Calculations on tetragonal TiPd₂Zn₃ in P4mm with mBEEF yield a density of electronic states g(E) within roughly 0.2 eV on either side of the Fermi level of 0.438 states/eV per atom, a near-E_F spin polarization of 0.51 % and a maximum site-projected spin moment of 0.560 μB.

Calculations on Ta2VMo3 in P4/mmm with PBEsol yield a density of electronic states g(E) within roughly 0.2 eV on either side of the Fermi level of 0.672 states/eV per atom, a Voigt–Reuss–Hill shear modulus of 76.62 GPa, a Hill-averaged Young's modulus of 208.1 GPa, an elastic constant C11 of 404.2 GPa, an elastic constant C12 of 163.3 GPa and an elastic constant C13 of 163.2 GPa.